Computed values

At the PBEsol+SOC level, DyWO4 (Cmmm, #65) shows a magnetization M of 0.66 μB per atom. At the r2SCAN+rVV10 level, TiCo2Pt (P4/mmm, #123) ((001) in-plane biaxial strain of -2.25%) (remark: doubtful) shows a magnetization M of 0.47 μB per atom. At the v2-sregTM level, Fe4Pt5 (I4/mmm) shows a magnetization M of 1.54 μB per atom. According to DFT-PBEsol, Ni7Ge (Fm-3m, #225) (ε_biax = +3.6% in the (001) plane, all other strains zero) has a magnetization M of 0.35 μB per atom.